Relaxed structures from a DFT study of a Si vacancy near the interface of Si2N2O on Si(001)

They can include metastable forms and reference structures, such as a clean host or a free molecule. Learned potentials proposed many of the starting structures, and made any amorphous part.

A periodic cell (H8N50O25Si160, charge +1, net moment 1 μB), relaxed in r2SCAN:
243
Lattice="11.5491 0 0 0 11.5491 0 -0.0578 0.2343 28.0609" pbc="T T T"
O 7.362 7.377 0.089
N 11.316 0.248 0.184
N 3.481 3.349 0.357
Si 9.473 3.921 0.707
Si 6.509 11.472 0.702
Si 5.895 7.527 0.836
Si 1.371 0.338 0.904
Si 1.359 7.745 0.903
Si 9.675 0.122 0.975
Si 10.472 7.809 0.991
Si 4.996 3.479 1.163
Si 2.052 3.994 1.161
Si 5.999 9.557 2.039
Si 1.904 9.804 2.015
Si 9.62 5.873 2.075
Si 9.412 2.08 2.235
Si 5.592 5.618 2.181
Si 9.771 9.694 2.235
Si 1.916 5.964 2.366
Si 5.543 1.574 2.461
Si 1.618 2.058 2.475
Si 3.944 9.621 3.228
Si 7.644 5.793 3.443
Si 7.801 9.591 3.547
Si 7.537 1.98 3.633
Si 11.465 5.801 3.597
Si 0.111 9.782 3.602
Si 11.249 2.09 3.716
Si 3.83 5.873 3.674
Si 3.508 1.633 3.922
Si 3.772 3.831 4.93
Si 7.656 3.939 4.918
Si 7.706 7.692 4.903
Si 0 7.801 4.898
Si 3.889 7.887 4.878
Si 7.76 11.563 4.89
Si 0.012 0.14 4.97
Si 11.453 3.98 5.047
Si 2.125 0.35 6.02
Si 5.722 3.966 6.249
Si 1.952 7.869 6.231
Si 1.886 4.002 6.306
Si 9.531 3.966 6.344
Si 5.787 7.799 6.269
Si 9.627 7.766 6.286
Si 9.65 0.064 6.35
Si 6.043 0.077 6.455
Si 2.017 9.89 7.46
Si 1.929 2.074 7.618
Si 5.749 2.069 7.634
Si 1.933 5.936 7.615
Si 5.732 5.866 7.64
Si 9.594 2.022 7.66
Si 9.594 5.871 7.692
Si 5.776 9.692 7.678
Si 9.623 9.693 7.672
Si 0.087 9.781 8.917
Si -0.002 2.03 8.983
Si 7.687 2.02 9.026
Si 3.83 2.061 9.001
Si 0.017 5.855 8.982
Si 3.819 5.86 9.009
Si 7.655 5.859 9.021
Si 3.828 9.771 8.991
Si 7.717 9.746 9.057
Si 0.003 0.123 10.339
Si 0.049 7.805 10.267
Si 3.822 7.803 10.311
Si 7.665 0.136 10.412
Si 3.844 0.16 10.361
Si 0.014 3.938 10.38
Si 3.822 3.946 10.415
Si 7.667 3.934 10.412
Si 7.653 7.784 10.357
Si 9.652 7.784 11.599
Si 9.636 0.124 11.714
Si 1.921 0.187 11.719
Si 9.632 3.915 11.747
Si 1.928 7.792 11.684
Si 5.721 7.765 11.693
Si 5.73 0.153 11.773
Si 1.901 3.923 11.813
Si 5.739 3.907 11.789
Si 9.629 9.681 12.944
Si 9.594 5.896 13.025
Si 5.697 9.702 12.986
Si 1.911 9.766 12.952
Si 5.751 5.848 13.101
Si 1.93 5.898 13.104
Si 9.668 2.003 13.165
Si 1.897 2.017 13.258
Si 5.727 2.033 13.253
Si 7.671 9.56 14.201
Si 3.776 9.713 14.341
Si 0.005 9.84 14.278
Si 7.69 5.802 14.444
Si 11.502 6.008 14.377
Si 7.744 1.952 14.519
Si 3.859 5.819 14.503
Si 3.795 1.998 14.708
Si -0.026 2.051 14.686
Si 7.662 11.38 15.593
Si 3.779 7.815 15.72
Si 7.601 7.762 15.725
Si -0.021 8.008 15.662
Si 0.004 4.201 15.837
Si 7.825 3.908 15.886
Si 3.798 11.452 15.914
Si 11.439 11.503 15.94
Si 3.815 4.016 16.08
Si 9.557 8.225 16.906
Si 5.848 10.694 16.894
Si 1.854 7.868 17.08
Si 5.653 8.176 17.065
Si 5.904 3.673 17.224
Si 9.366 11.118 17.168
Si 9.738 4.425 17.307
Si 1.803 4.645 17.321
Si 1.824 11.104 17.259
O 9.289 1.006 18
N 1.689 6.304 18.02
N 1.898 9.444 17.981
N 9.1 9.59 18.053
N 6.092 2.191 18.254
H 10.072 3.344 18.258
O 5.326 7.263 18.433
O 1.497 3.496 18.475
Si 9.768 6.579 18.457
N 1.924 0.649 18.608
N 6.318 4.691 18.622
Si 6.155 0.491 18.727
N 8.257 7.149 19.086
Si 1.728 2.199 19.413
Si 5.504 5.97 19.426
Si 8.851 1.445 19.487
Si 6.65 3.258 19.502
Si 8.3 8.842 19.483
N 11.02 7.04 19.633
N 4.858 11.2 19.606
Si 3.316 0.332 19.711
Si 1.115 6.551 19.675
Si 1.654 9.447 19.689
N 7.498 0.465 19.873
H 7.915 6.666 19.913
O 6.816 9.369 19.946
N 3.374 2.041 19.954
N 8.249 3.004 19.962
N 4.105 5.124 19.982
O 0.079 9.644 20.046
N 2.111 7.901 20.334
O 10.125 1.149 20.444
N 2.523 10.618 20.611
Si 4.119 3.401 20.652
Si 10.842 8.384 20.724
O 5.712 3.11 20.837
N 1.335 5.302 20.769
O 6.26 6.449 20.846
Si 5.506 9.992 20.755
N 0.806 2.479 20.929
N 9.225 8.774 20.946
Si 2.996 5.459 21.229
N 4.735 8.569 21.455
Si 7.49 0.316 21.59
Si 10.848 2.051 21.587
Si 8.434 3.25 21.679
O 10.046 3.479 21.788
Si 1.335 3.894 21.775
Si 3.077 8.112 21.808
N 3.053 3.865 21.863
N 6.027 11.109 21.996
H 7.687 4.421 22.107
Si 5.907 7.413 22.139
O -0.037 8.145 22.189
Si 2.413 10.756 22.286
N 8.707 10.953 22.337
N 8.038 1.751 22.484
N 3.051 6.562 22.508
Si 8.679 9.268 22.492
N 7.204 8.382 22.792
O 1.066 11.402 22.847
O 3.608 11.688 22.754
N 2.567 9.231 22.986
Si 5.133 0.292 23.231
N 10.75 1.405 23.211
Si 9.139 0.695 23.4
N 5.16 2.009 23.373
H 6.041 2.505 23.375
N 0.803 4.261 23.428
N 5.36 6.356 23.509
Si 11.068 8.024 23.744
H 6.879 8.63 23.728
Si 0.806 1.068 23.888
N 2.189 2.108 23.946
N 10.459 6.454 23.919
N 9.731 9.104 23.924
O 7.838 5.776 23.983
Si 3.747 5.949 23.985
Si 3.863 2.592 24.281
N 3.476 4.294 24.424
Si 11.3 5.084 24.416
Si 2.16 9.325 24.639
Si 1.879 3.657 24.654
Si 6.433 5.958 24.738
Si 9.172 5.857 24.838
N 0.852 8.168 24.838
N 5.41 11.338 24.836
N 8.544 11.537 24.901
N 9.891 4.295 25.018
H 1.718 10.648 24.962
H 5.194 10.4 25.148
Si 9.248 10.025 25.292
N 3.183 6.752 25.413
O 0.574 0.731 25.463
O 6.232 4.622 25.649
O 6.46 7.268 25.711
O 3.429 9.272 25.734
N 0.625 5.524 25.888
Si 1.488 6.957 25.88
N 6.895 1.955 26.021
N 4.123 2.081 25.956
Si 5.426 0.994 26.052
O 8.912 6.667 26.223
O 8.155 9.215 26.197
Si 8.249 0.963 26.338
N 9.784 1.716 26.342
N 1.63 3.241 26.331
O 10.46 10.483 26.287
Si 9.762 3.407 26.451
Si 10.987 0.478 26.551
Si 7.736 7.72 26.602
Si 3.534 7.918 26.642
Si 6.849 3.536 26.716
Si 2.941 2.438 27.136
N 8.377 3.92 27.335
Si 0.777 4.399 27.259
N 1.974 7.654 27.393
O 5.426 11.756 27.49
H 10.022 8.175 27.637
N 10.782 3.94 27.719
O 4.709 7.96 27.721
O 2.398 1.035 27.813
N 8.099 0.321 28.011
O 5.964 3.476 28.025

A periodic cell (H8N50O25Si160, charge +2), relaxed in r2SCAN:
243
Lattice="11.5491 0 0 0 11.5491 0 -0.0578 0.2343 28.0609" pbc="T T T"
O 7.363 7.528 0.098
N 11.312 0.23 0.167
O 6.032 2.92 0.207
N 3.462 3.369 0.336
Si 6.709 11.003 0.379
Si 9.445 3.94 0.751
Si 5.881 7.576 0.823
Si 1.371 0.329 0.887
Si 1.352 7.798 0.894
Si 9.697 0.089 0.961
Si 10.475 7.828 0.983
Si 2.054 4.114 1.097
Si 4.908 3.435 1.261
Si 1.9 9.84 2.024
Si 9.634 5.901 2.088
Si 5.974 9.588 2.139
Si 9.217 2.068 2.215
Si 1.229 2.241 2.219
Si 5.637 5.649 2.155
Si 9.767 9.692 2.248
Si 1.946 6.043 2.374
Si 3.903 9.871 3.333
Si 4.824 2.256 3.398
Si 7.668 5.845 3.458
Si 11.49 5.825 3.591
Si 7.819 9.665 3.587
Si 0.106 9.795 3.606
Si 7.327 2.039 3.688
Si 11.104 2.104 3.728
Si 3.893 6.026 3.65
Si 3.983 0.29 4.653
Si 7.704 0.08 4.937
Si 3.988 3.998 4.855
Si 7.72 3.996 4.942
Si 7.705 7.741 4.916
Si 0.013 7.818 4.909
Si 3.914 7.997 4.877
Si 11.535 0.148 4.964
Si 11.496 3.998 5.031
Si 2.035 0.228 6.133
Si 2.006 3.918 6.189
Si 1.971 7.853 6.229
Si 5.767 0.129 6.251
Si 9.621 0.108 6.326
Si 5.821 4.062 6.323
Si 9.634 7.802 6.29
Si 5.795 7.876 6.295
Si 9.596 3.996 6.366
Si 1.991 5.868 7.545
Si 1.969 9.818 7.541
Si 1.973 2.058 7.608
Si 5.793 2.08 7.603
Si 9.612 2.046 7.669
Si 5.779 5.95 7.682
Si 9.621 5.908 7.698
Si 9.608 9.736 7.668
Si 5.771 9.791 7.656
Si 0.07 5.844 8.947
Si 0.031 2.043 8.97
Si 3.879 2.071 8.982
Si 7.688 2.054 9.015
Si 3.84 5.867 9.004
Si 7.697 5.903 9.05
Si 0.05 9.766 8.95
Si 3.841 9.772 8.994
Si 7.686 9.783 9.036
Si 0.021 0.136 10.337
Si 0.06 7.785 10.266
Si 3.833 7.808 10.311
Si 3.859 0.17 10.351
Si 7.684 0.164 10.403
Si 0.032 3.943 10.371
Si 3.839 3.949 10.404
Si 7.686 3.952 10.409
Si 7.678 7.835 10.36
Si 9.668 7.775 11.604
Si 9.651 0.137 11.708
Si 1.941 0.197 11.713
Si 9.648 3.924 11.743
Si 1.94 7.798 11.683
Si 5.739 7.765 11.688
Si 5.749 0.159 11.763
Si 1.92 3.929 11.804
Si 5.755 3.914 11.783
Si 9.654 9.686 12.934
Si 1.924 9.773 12.945
Si 9.603 5.895 13.029
Si 5.707 9.707 12.977
Si 1.939 5.903 13.098
Si 5.763 5.851 13.098
Si 1.907 2.024 13.25
Si 5.735 2.036 13.245
Si 9.681 2.009 13.161
Si 7.689 9.55 14.186
Si 3.79 9.711 14.335
Si 0.024 9.845 14.276
Si 7.7 5.791 14.445
Si 11.513 6.006 14.375
Si 7.753 1.95 14.512
Si 3.869 5.82 14.495
Si 3.805 1.999 14.7
Si -0.014 2.054 14.681
Si 7.665 11.373 15.576
Si 3.786 7.813 15.715
Si 7.603 7.755 15.717
Si -0.015 8.007 15.655
Si 0.013 4.199 15.832
Si 7.828 3.899 15.887
Si 3.799 11.451 15.905
Si 11.445 11.506 15.934
Si 3.82 4.016 16.068
Si 9.561 8.222 16.895
Si 5.85 10.685 16.875
Si 1.86 7.864 17.075
Si 5.656 8.167 17.067
Si 5.902 3.673 17.218
Si 9.369 11.113 17.155
Si 9.746 4.415 17.301
Si 1.813 4.639 17.312
Si 1.827 11.097 17.255
O 9.283 1.006 17.978
N 1.702 6.298 18.013
N 1.899 9.439 17.98
N 9.101 9.584 18.044
N 6.077 2.187 18.248
H 10.085 3.343 18.261
Si 9.768 6.568 18.442
O 5.332 7.264 18.447
O 1.515 3.495 18.474
N 1.932 0.643 18.604
N 6.309 4.686 18.624
Si 6.149 0.483 18.706
N 8.257 7.135 19.077
Si 1.737 2.193 19.404
Si 5.503 5.964 19.434
Si 8.846 1.446 19.462
Si 6.638 3.25 19.495
Si 8.302 8.83 19.47
N 11.028 7.03 19.613
N 4.862 11.183 19.593
Si 3.322 0.324 19.702
Si 1.124 6.542 19.663
Si 1.663 9.437 19.689
N 7.494 0.461 19.848
N 8.242 3.003 19.944
H 7.923 6.653 19.908
N 3.378 2.03 19.962
N 4.102 5.116 19.987
O 6.823 9.356 19.958
O 0.092 9.63 20.067
N 2.124 7.889 20.331
O 10.122 1.152 20.42
N 2.538 10.61 20.609
Si 4.116 3.396 20.652
Si 10.845 8.361 20.714
Si 5.504 9.974 20.748
O 5.709 3.101 20.842
N 1.337 5.301 20.771
N 0.81 2.478 20.919
O 6.249 6.427 20.872
N 9.229 8.756 20.932
Si 2.997 5.453 21.234
N 4.746 8.556 21.485
Si 7.481 0.31 21.558
Si 10.847 2.056 21.556
Si 8.433 3.253 21.654
O 10.045 3.481 21.77
Si 1.331 3.893 21.767
Si 3.08 8.103 21.807
N 3.05 3.857 21.871
N 6.021 11.106 21.982
H 7.692 4.425 22.097
Si 5.909 7.379 22.176
O 11.501 8.08 22.179
Si 2.411 10.747 22.278
N 8.696 10.939 22.301
N 8.034 1.747 22.452
N 3.059 6.554 22.515
Si 8.674 9.253 22.467
N 7.231 8.324 22.819
O 1.064 11.402 22.831
O 3.601 11.664 22.794
N 2.538 9.219 22.975
Si 5.136 0.282 23.221
N 10.747 1.405 23.181
Si 9.145 0.691 23.337
H 6.01 2.53 23.285
N 5.161 1.996 23.402
N 0.781 4.26 23.428
N 5.355 6.319 23.576
Si 11.042 7.99 23.728
H 6.947 8.537 23.776
Si 0.795 1.066 23.865
N 10.385 6.435 23.923
N 9.739 9.11 23.893
N 2.178 2.104 23.951
Si 3.728 5.941 23.999
O 7.751 5.608 24.136
Si 3.847 2.587 24.279
N 3.455 4.284 24.443
Si 11.263 5.075 24.408
Si 2.12 9.311 24.619
Si 1.855 3.65 24.652
N 0.827 8.138 24.822
N 5.431 11.32 24.826
N 8.562 11.55 24.847
Si 9.131 5.827 24.886
Si 6.354 5.888 24.872
H 1.647 10.619 24.959
N 9.88 4.283 25.06
H 5.17 10.389 25.129
Si 9.254 10.03 25.247
O 0.554 0.744 25.445
N 3.166 6.743 25.432
O 3.403 9.277 25.708
O 6.433 7.25 25.772
O 6.092 4.63 25.91
N 0.592 5.529 25.88
Si 1.469 6.954 25.882
Si 5.421 0.982 26.022
N 4.112 2.061 25.968
N 6.881 1.948 26.067
O 8.126 9.23 26.126
Si 8.265 0.969 26.246
N 1.597 3.236 26.338
O 8.902 6.685 26.253
O 10.449 10.489 26.261
N 9.771 1.732 26.362
Si 10.973 0.483 26.53
Si 9.715 3.42 26.493
Si 7.729 7.748 26.601
Si 3.51 7.938 26.634
Si 6.771 3.48 26.887
Si 2.92 2.441 27.131
Si 0.733 4.414 27.234
N 8.326 3.923 27.398
N 1.952 7.678 27.387
O 5.463 11.663 27.458
H 10.016 8.215 27.634
O 4.681 8.03 27.729
O 2.414 1.029 27.819
N 10.75 3.95 27.752
N 8.185 11.702 27.877

A periodic cell (H8N50O25Si160, charge +1, net moment 1 μB), relaxed in r2SCAN:
243
Lattice="11.5491 0 0 0 11.5491 0 -0.0578 0.2343 28.0609" pbc="T T T"
O 7.36 7.529 0.1
N 11.304 0.237 0.167
O 6.027 2.918 0.206
N 3.46 3.374 0.326
Si 6.705 11.005 0.385
Si 9.447 3.93 0.756
Si 5.878 7.577 0.831
Si 1.358 0.365 0.904
Si 1.354 7.795 0.905
Si 9.695 0.101 0.966
Si 10.475 7.827 0.99
Si 2.036 4.08 1.115
Si 4.898 3.431 1.26
Si 1.889 9.85 2.015
Si 9.637 5.896 2.091
Si 5.969 9.591 2.145
Si 9.222 2.069 2.228
Si 5.636 5.648 2.158
Si 9.766 9.697 2.248
Si 1.388 2.195 2.334
Si 1.944 6.025 2.365
Si 3.891 9.873 3.333
Si 4.829 2.25 3.396
Si 7.67 5.841 3.459
Si 11.494 5.822 3.597
Si 3.887 6.023 3.649
Si 7.818 9.668 3.589
Si 0.104 9.801 3.61
Si 7.315 2.039 3.683
Si 11.119 2.102 3.693
Si 3.986 0.291 4.655
Si 7.707 0.083 4.939
Si 3.993 3.994 4.856
Si 7.724 3.99 4.942
Si 7.705 7.741 4.915
Si 0.008 7.817 4.904
Si 3.912 7.994 4.875
Si 11.527 0.163 4.959
Si 11.492 3.977 5.018
Si 2.028 0.231 6.124
Si 5.764 0.123 6.245
Si 2.002 3.915 6.175
Si 1.967 7.854 6.227
Si 9.619 0.105 6.322
Si 5.82 4.06 6.316
Si 9.634 7.802 6.292
Si 5.793 7.874 6.294
Si 9.599 3.997 6.359
Si 1.989 5.864 7.536
Si 1.968 9.82 7.536
Si 1.974 2.059 7.603
Si 5.796 2.076 7.6
Si 9.615 2.045 7.663
Si 5.782 5.945 7.679
Si 9.623 5.903 7.696
Si 9.607 9.735 7.667
Si 5.773 9.79 7.656
Si 0.07 5.846 8.944
Si 0.047 9.768 8.948
Si 0.03 2.044 8.963
Si 3.878 2.071 8.975
Si 7.688 2.054 9.008
Si 3.838 5.866 8.996
Si 7.697 5.904 9.047
Si 3.838 9.772 8.99
Si 7.685 9.781 9.035
Si 0.023 0.138 10.335
Si 3.86 0.172 10.347
Si 0.062 7.786 10.264
Si 3.831 7.806 10.305
Si 7.688 0.165 10.399
Si 0.035 3.943 10.367
Si 3.841 3.948 10.399
Si 7.69 3.949 10.405
Si 7.68 7.832 10.359
Si 9.667 7.779 11.602
Si 9.651 0.139 11.705
Si 1.941 0.196 11.711
Si 9.648 3.926 11.74
Si 1.939 7.799 11.681
Si 5.736 7.765 11.682
Si 5.749 0.159 11.757
Si 1.92 3.93 11.8
Si 5.756 3.914 11.778
Si 9.658 9.689 12.933
Si 1.927 9.773 12.946
Si 9.607 5.897 13.026
Si 5.71 9.705 12.971
Si 1.942 5.903 13.097
Si 5.765 5.85 13.094
Si 1.911 2.024 13.249
Si 5.739 2.037 13.241
Si 9.684 2.01 13.159
Si 7.687 9.554 14.181
Si 3.793 9.713 14.333
Si 0.023 9.845 14.275
Si 7.701 5.796 14.441
Si 11.514 6.008 14.374
Si 7.755 1.952 14.509
Si 3.87 5.821 14.493
Si 3.808 1.999 14.697
Si -0.013 2.054 14.679
Si 7.67 11.374 15.575
Si 3.79 7.814 15.716
Si 7.608 7.76 15.714
Si -0.009 8.008 15.657
Si 0.016 4.2 15.832
Si 7.83 3.902 15.884
Si 3.805 11.451 15.905
Si 11.449 11.505 15.937
Si 3.823 4.017 16.067
Si 9.563 8.222 16.895
Si 5.856 10.687 16.876
Si 1.863 7.865 17.073
Si 5.661 8.168 17.065
Si 5.904 3.675 17.216
Si 9.37 11.113 17.153
Si 9.748 4.416 17.299
Si 1.815 4.639 17.31
Si 1.831 11.099 17.254
O 9.283 1.006 17.98
N 1.704 6.297 18.015
N 1.903 9.44 17.983
N 9.103 9.585 18.048
N 6.078 2.187 18.249
H 10.084 3.344 18.261
Si 9.77 6.57 18.44
O 5.335 7.265 18.448
O 1.518 3.495 18.475
N 1.935 0.644 18.606
N 6.31 4.687 18.626
Si 6.15 0.483 18.706
N 8.259 7.136 19.081
Si 1.739 2.194 19.406
Si 5.504 5.966 19.435
Si 8.845 1.446 19.463
Si 6.638 3.251 19.495
Si 8.304 8.831 19.47
N 11.029 7.03 19.615
N 4.862 11.183 19.597
Si 3.323 0.324 19.704
Si 1.125 6.542 19.663
Si 1.665 9.437 19.689
N 7.493 0.462 19.851
N 8.241 3.002 19.945
H 7.927 6.654 19.912
N 3.379 2.03 19.966
N 4.104 5.118 19.99
O 6.825 9.356 19.963
O 0.093 9.63 20.07
N 2.125 7.889 20.332
O 10.122 1.152 20.421
N 2.537 10.61 20.611
Si 4.116 3.397 20.656
Si 10.846 8.36 20.716
O 5.71 3.103 20.843
N 1.337 5.302 20.772
Si 5.505 9.975 20.751
N 0.809 2.479 20.92
O 6.249 6.428 20.874
N 9.23 8.756 20.934
Si 2.996 5.454 21.235
N 4.746 8.556 21.487
Si 7.481 0.311 21.561
Si 10.847 2.056 21.558
Si 8.432 3.252 21.656
O 10.044 3.481 21.77
Si 1.33 3.894 21.771
Si 3.08 8.103 21.809
N 3.05 3.859 21.871
N 6.02 11.107 21.986
H 7.693 4.424 22.098
Si 5.908 7.379 22.18
O 11.501 8.08 22.181
Si 2.409 10.747 22.281
N 8.696 10.94 22.3
N 8.033 1.747 22.454
N 3.059 6.555 22.516
Si 8.675 9.254 22.469
N 7.231 8.324 22.821
O 1.062 11.402 22.833
O 3.6 11.665 22.791
N 2.538 9.219 22.977
Si 5.134 0.284 23.223
N 10.745 1.404 23.181
Si 9.143 0.69 23.342
H 6.01 2.527 23.307
N 5.154 1.999 23.397
N 0.779 4.262 23.428
N 5.354 6.319 23.578
Si 11.041 7.99 23.731
H 6.953 8.529 23.781
Si 0.792 1.066 23.869
N 2.174 2.106 23.948
N 10.384 6.435 23.925
N 9.739 9.11 23.893
Si 3.726 5.941 24.003
O 7.75 5.612 24.134
Si 3.842 2.586 24.284
N 3.452 4.284 24.442
Si 11.262 5.076 24.415
Si 2.12 9.309 24.623
Si 1.85 3.651 24.658
N 0.827 8.137 24.823
N 5.427 11.322 24.827
N 8.554 11.547 24.846
Si 9.129 5.825 24.887
Si 6.354 5.886 24.874
H 1.648 10.618 24.958
N 9.877 4.282 25.056
H 5.167 10.391 25.129
Si 9.251 10.03 25.248
O 0.55 0.739 25.445
N 3.165 6.745 25.433
O 3.404 9.277 25.707
O 6.432 7.248 25.772
O 6.091 4.626 25.906
N 0.593 5.527 25.881
Si 1.467 6.952 25.889
Si 5.415 0.982 26.029
N 4.106 2.059 25.968
N 6.875 1.946 26.065
O 8.123 9.226 26.121
Si 8.261 0.968 26.248
N 1.589 3.235 26.334
O 8.898 6.683 26.253
O 10.446 10.489 26.257
N 9.766 1.731 26.35
Si 10.972 0.483 26.538
Si 9.713 3.419 26.493
Si 7.727 7.746 26.605
Si 3.508 7.939 26.64
Si 6.768 3.476 26.89
Si 2.911 2.443 27.134
Si 0.736 4.412 27.249
N 8.322 3.92 27.397
N 1.95 7.681 27.388
O 5.457 11.662 27.461
H 10.016 8.212 27.639
N 10.743 3.953 27.745
O 4.683 8.031 27.729
O 2.398 1.032 27.811
N 8.179 11.701 27.874

A periodic cell (H8N50O25Si160, charge -2), relaxed in r2SCAN:
243
Lattice="11.5491 0 0 0 11.5491 0 -0.0578 0.2343 28.0609" pbc="T T T"
N 11.382 0.255 0.146
O 7.344 7.477 0.117
O 6.019 2.984 0.224
N 3.487 3.438 0.269
Si 9.524 3.898 0.794
Si 6.777 11.552 0.794
Si 1.419 0.393 0.901
Si 5.86 7.581 0.874
Si 1.344 7.808 0.909
Si 9.762 0.131 0.958
Si 10.473 7.824 0.999
Si 2.054 4.096 1.088
Si 4.879 3.442 1.315
Si 5.953 9.621 2.047
Si 1.915 9.854 2.017
Si 9.63 5.883 2.092
Si 5.619 5.625 2.17
Si 9.759 9.704 2.233
Si 9.447 2.044 2.268
Si 1.647 2.183 2.395
Si 1.925 6.032 2.356
Si 7.306 1.838 3.188
Si 3.885 2.252 3.28
Si 3.934 9.833 3.322
Si 7.647 5.77 3.453
Si 7.773 9.604 3.531
Si 11.482 5.818 3.599
Si 0.103 9.788 3.59
Si 11.316 2.094 3.698
Si 3.855 6.021 3.653
Si 3.922 0.249 4.673
Si 7.642 3.769 4.742
Si 7.689 0.092 4.76
Si 3.81 4.007 4.872
Si 7.697 7.689 4.874
Si -0.002 7.812 4.905
Si 3.886 7.99 4.879
Si 11.537 0.135 4.965
Si 11.448 3.982 5.039
Si 5.78 0.127 6.155
Si 9.559 0.1 6.232
Si 2.006 0.179 6.165
Si 5.774 3.977 6.179
Si 1.947 7.84 6.242
Si 1.907 3.962 6.253
Si 9.473 3.964 6.266
Si 5.786 7.84 6.262
Si 9.606 7.784 6.269
Si 5.763 2.052 7.546
Si 1.934 2.046 7.603
Si 9.582 2.03 7.601
Si 1.934 5.886 7.593
Si 5.751 5.868 7.586
Si 9.589 5.857 7.637
Si 9.573 9.738 7.612
Si 1.935 9.794 7.563
Si 5.765 9.787 7.587
Si -0.018 2.035 8.942
Si 3.859 2.06 8.948
Si -0.001 9.756 8.935
Si 7.66 2.04 8.958
Si 0.003 5.847 8.953
Si 3.836 5.852 8.974
Si 7.658 5.873 8.987
Si 3.843 9.761 8.962
Si 7.66 9.771 8.993
Si -0.01 0.131 10.32
Si 3.843 0.161 10.325
Si 0.011 7.786 10.27
Si 3.829 7.796 10.286
Si 7.65 7.811 10.31
Si 7.663 0.157 10.365
Si 0.001 3.933 10.359
Si 3.824 3.937 10.381
Si 7.668 3.933 10.371
Si 9.62 7.775 11.595
Si 9.618 0.135 11.689
Si 1.919 0.19 11.689
Si 5.732 0.155 11.737
Si 9.617 3.919 11.728
Si 1.92 7.801 11.653
Si 5.725 7.759 11.666
Si 1.9 3.926 11.78
Si 5.742 3.906 11.757
Si 9.625 9.688 12.926
Si 1.91 9.771 12.935
Si 9.582 5.892 13.019
Si 5.697 9.702 12.958
Si 9.661 2.005 13.149
Si 5.752 5.844 13.078
Si 1.926 5.903 13.077
Si 1.896 2.021 13.233
Si 5.724 2.032 13.227
Si 7.664 9.563 14.187
Si 3.78 9.713 14.326
Si 0.002 9.844 14.266
Si 7.681 5.798 14.441
Si 11.5 6.01 14.363
Si 7.736 1.954 14.508
Si 3.857 5.823 14.484
Si 3.795 2.001 14.691
Si -0.028 2.054 14.671
Si 7.653 11.381 15.585
Si 3.782 7.816 15.713
Si 7.593 7.764 15.716
Si -0.023 8.01 15.655
Si 0.011 4.202 15.826
Si 7.82 3.905 15.883
Si 3.797 11.454 15.904
Si 11.44 11.506 15.937
Si 3.818 4.02 16.065
Si 9.55 8.229 16.898
Si 5.844 10.696 16.894
Si 1.855 7.871 17.072
Si 5.652 8.177 17.069
Si 5.902 3.675 17.221
Si 9.359 11.119 17.155
Si 9.742 4.429 17.294
Si 1.812 4.644 17.305
Si 1.828 11.104 17.257
O 9.267 1.005 17.996
N 1.697 6.303 18.016
N 1.905 9.446 17.992
N 9.094 9.593 18.058
N 6.083 2.191 18.265
H 10.072 3.359 18.261
Si 9.767 6.585 18.448
O 1.525 3.495 18.472
O 5.334 7.269 18.452
N 1.94 0.643 18.618
N 6.319 4.694 18.629
Si 6.154 0.487 18.732
N 8.261 7.148 19.102
Si 1.744 2.199 19.411
Si 5.508 5.971 19.44
Si 8.844 1.446 19.484
Si 6.646 3.26 19.503
Si 8.305 8.845 19.489
N 11.031 7.049 19.62
N 4.875 11.198 19.636
Si 3.33 0.327 19.72
Si 1.125 6.553 19.665
Si 1.678 9.446 19.702
N 7.491 0.469 19.884
H 7.931 6.668 19.935
N 3.386 2.034 19.97
N 8.247 3.006 19.959
N 4.106 5.119 19.982
O 6.828 9.368 19.99
O 0.106 9.643 20.08
N 2.134 7.894 20.335
O 10.131 1.154 20.425
N 2.556 10.614 20.63
Si 4.123 3.4 20.662
Si 10.851 8.377 20.728
O 5.718 3.119 20.847
N 1.336 5.31 20.769
Si 5.517 9.991 20.797
N 0.811 2.488 20.914
O 6.245 6.436 20.88
N 9.238 8.781 20.945
Si 2.998 5.457 21.227
N 4.753 8.565 21.504
Si 7.487 0.322 21.6
Si 10.856 2.054 21.569
Si 8.441 3.256 21.673
O 10.054 3.483 21.768
Si 1.329 3.901 21.774
Si 3.088 8.101 21.818
N 3.046 3.865 21.858
N 6.035 11.107 22.043
H 7.709 4.437 22.104
Si 5.916 7.384 22.198
O 11.502 8.091 22.19
Si 2.434 10.74 22.307
N 8.714 10.957 22.318
N 8.05 1.759 22.477
N 3.079 6.55 22.508
Si 8.687 9.271 22.492
N 7.244 8.329 22.825
O 1.087 11.425 22.812
O 3.635 11.607 22.875
N 2.526 9.202 22.98
N 10.766 1.408 23.185
Si 5.164 0.273 23.319
Si 9.157 0.701 23.384
N 5.16 1.996 23.376
H 6.047 2.48 23.421
N 0.783 4.265 23.421
N 5.367 6.334 23.587
Si 11.04 7.999 23.746
H 7.013 8.463 23.81
Si 0.824 1.077 23.869
N 2.204 2.117 23.922
N 10.389 6.442 23.921
N 9.742 9.121 23.908
Si 3.742 5.945 24.009
O 7.761 5.642 24.118
Si 3.874 2.583 24.306
N 3.475 4.289 24.42
Si 11.265 5.08 24.417
Si 1.872 3.657 24.643
Si 2.127 9.303 24.636
N 0.825 8.144 24.828
Si 9.134 5.836 24.894
Si 6.379 5.921 24.892
H 1.656 10.619 24.934
N 5.473 11.365 24.938
N 8.563 11.562 24.871
N 9.875 4.295 25.054
H 5.304 10.416 25.246
Si 9.267 10.052 25.281
O 0.608 0.736 25.434
N 3.164 6.757 25.417
O 6.465 7.312 25.736
O 3.403 9.275 25.716
O 6.144 4.678 25.938
N 0.61 5.529 25.858
Si 1.471 6.956 25.891
N 4.148 2.09 25.969
N 6.93 2.004 26.067
Si 5.474 1.03 26.168
O 8.173 9.233 26.165
O 10.503 10.506 26.232
Si 8.3 0.989 26.316
N 9.83 1.747 26.29
N 1.613 3.241 26.304
O 8.893 6.682 26.258
Si 11.022 0.503 26.535
Si 9.739 3.422 26.5
Si 7.737 7.764 26.644
Si 3.51 7.932 26.652
Si 6.806 3.508 26.937
Si 2.948 2.48 27.13
Si 0.769 4.417 27.235
N 8.37 3.909 27.439
N 1.949 7.676 27.385
H 10.021 8.191 27.642
O 5.547 0.361 27.657
N 10.785 3.967 27.723
O 4.691 7.973 27.714
O 2.445 1.059 27.789
N 8.256 0.259 27.913
